First-principles data

Th2CuAgAs2O2 (space group P-4m2) by MACE-MPA-0 (machine-learned potential) → energy of mixing from ThCuAsO and ThAgAsO in the P4/nmm structure 19.27 meV/atom